r2SCAN+rVV10 gives C$_4$H$_8$Cl$_2$N$_8$Zn (P2$_1$/c) (at 1.5 GPa) a mean electron mass of 2.37 electron masses.